Calculated properties

AM05 predicts that the (100) surface of β-RbCrCl3 in C2/m (6.0 Å film) (remark: not the ground state; doubtful: it includes the strain energy of another functional's geometry) has a surface formation energy of 0.14 J/m².
PBEsol+SOC predicts that the Ti₂PdCu₂Zn₂ (101̄1) surface in R3̄m, No. 166 (t_film = 3.6 Å) has a surface formation energy of 1.87 J/m².
r2SCAN+D4 predicts that the BaSrCdAs₂ (010) surface in Cmc2₁, No. 36 (t_film = 8.7 Å) has a surface formation energy of 0.73 J/m².
r2SCAN+D3(BJ)-ATM predicts that the (100) surface of Zr2InAl in I-4m2 (4.1 Å film) has a surface formation energy of 1.77 J/m².
DFT-LDA gives the CaY₂Zn₂ (101) surface in P4/mbm, No. 127 (t_film = 11.8 Å) (remark: doubtful: it includes the strain energy of another functional's geometry) a surface formation energy of 1.05 J/m².
WC predicts that the InP (001) surface in P4₂/mnm, No. 136 (t_film = 14.6 Å) (remark: doubtful: it includes the strain energy of another functional's geometry) has a surface formation energy of 0.69 J/m². As measured, InP (F-43m) has a surface energy of 0.86 J/m² ((110) face, fracture surface energy).
r2SCAN+D3(BJ) gives the InGaNAs (112̄0) surface in R3m, No. 160 (t_film = 3.7 Å) a surface formation energy of 0.40 J/m².
vdW-DF-cx predicts that the IrRh₂Pt (112̄0) surface in R3̄m, No. 166 (t_film = 6.8 Å) (remark: doubtful: it includes the strain energy of another functional's geometry) has a surface formation energy of 3.17 J/m².
MACE-MPA-0 (machine-learned potential) predicts that the (11-20) surface of FeCo2Ni2 in R3m (7.4 Å film) has a surface formation energy of 2.48 J/m².
HSEsol gives the ordered Mg₀.₂₅Hg₀.₇₅Te (112̄0) surface in R3m, No. 160 (t_film = 11.5 Å) (remark: doubtful: it includes the strain energy of another functional's geometry) a surface formation energy of 0.24 J/m².
HSE12s predicts that the (10-10) surface of La6In2Al in P-62m (21.9 Å film) (remark: doubtful: it includes the strain energy of another functional's geometry) has a surface formation energy of 0.87 J/m².
r2SCAN+D3(BJ)-ATM gives the Mg₃Au₂In (101) surface in P4/mmm, No. 123 (t_film = 12.5 Å) (remark: doubtful: it includes the strain energy of another functional's geometry) a surface formation energy of 1.11 J/m².
r2SCAN meta-GGA gives the VCo₃ (311) surface in Pm3̄m, No. 221 (t_film = 4.2 Å) (remark: doubtful: this method may have relaxed the cell to another structure than the given one) a surface formation energy of 2.65 J/m².
HSE06 hybrid DFT gives the Pd₃Au₄Cu (010) surface in C2/m, No. 12 (t_film = 10.0 Å) (remark: doubtful: it includes the strain energy of another functional's geometry) a surface formation energy of 1.23 J/m².
DFT (PBEsol) predicts that the YCo₂Ga₂ (100) surface in I4/mmm, No. 139 (t_film = 4.0 Å) has a surface formation energy of 1.65 J/m².
DFT (PBEsol) predicts that the MgAlB₄ (112̄0) surface in P6/mmm, No. 191 (t_film = 7.6 Å) has a surface formation energy of 2.73 J/m².
r2SCAN+SOC gives the (100) surface of Rb4KF5 in I4/mmm (7.9 Å film) a surface formation energy of 0.38 J/m².
WC predicts that the ordered CdS₀.₂Te₀.₈ (100) surface in Imm2, No. 44 (t_film = 9.0 Å) (remark: doubtful: it includes the strain energy of another functional's geometry) has a surface formation energy of 0.34 J/m².
HSE12s gives the LaYAsSb (112̄0) surface in R3m, No. 160 (t_film = 6.5 Å) (remark: doubtful: it includes the strain energy of another functional's geometry) a surface formation energy of 1.21 J/m².
r2SCAN meta-GGA predicts that the Hg₄ZnSe₄Te (100) surface in Imm2, No. 44 (t_film = 8.6 Å) has a surface formation energy of 0.19 J/m².
AM05 predicts that the MnAl (101) surface in I4₁/amd, No. 141 (t_film = 6.6 Å) (remark: doubtful: it includes the strain energy of another functional's geometry) has a surface formation energy of 2.68 J/m².
DFT (PBEsol) gives the SrOsO₃ (001) surface in C2/m, No. 12 (t_film = 16.4 Å) a surface formation energy of 0.95 J/m².
HSE06 hybrid DFT predicts that the Ti₈Ta (110) surface in I4/mmm, No. 139 (t_film = 6.1 Å) (remark: doubtful: it includes the strain energy of another functional's geometry) has a surface formation energy of 1.74 J/m².
r2SCAN+SOC predicts that the AuInSn (110) surface in F4̄3m, No. 216 (t_film = 7.0 Å) (remark: doubtful: it includes the strain energy of another functional's geometry) has a surface formation energy of 0.62 J/m².
PET-MAD-S 1.6 (machine-learned potential) predicts that the Sc₃Pd₂Zn (110) surface in P4/mmm, No. 123 (t_film = 7.0 Å) has a surface formation energy of 1.34 J/m².
PET-OMat-S (machine-learned potential) gives the La₃In₂Ga₂ (010) surface in C2/m, No. 12 (t_film = 10.4 Å) a surface formation energy of 0.80 J/m².
DFT (PBEsol) predicts that the Sr₂Ga₂Ge (010) surface in C2/m, No. 12 (t_film = 8.4 Å) has a surface formation energy of 0.79 J/m².
PET-OMat-S (machine-learned potential) predicts that the TmAl₃ (111) surface in Pm3̄m, No. 221 (t_film = 4.8 Å) has a surface formation energy of 1.11 J/m².
r2SCAN meta-GGA gives the ScS (101̄0) surface in P6₃/mmc, No. 194 (t_film = 9.2 Å) a surface formation energy of 0.98 J/m².
WC predicts that the Ca₂LaGa₆ (101̄0) surface in P6/mmm, No. 191 (t_film = 12.7 Å) (remark: doubtful: it includes the strain energy of another functional's geometry) has a surface formation energy of 1.22 J/m².
rVV10 gives the LiVSi₂O₆ clinopyroxene (110) surface in C2/c, No. 15 (t_film = 12.5 Å) (remark: doubtful: it includes the strain energy of another functional's geometry) a surface formation energy of 0.99 J/m².
r2SCAN meta-GGA predicts that the TaPd₅Al₄ (110) surface in P4/mmm, No. 123 (t_film = 6.3 Å) has a surface formation energy of 1.51 J/m².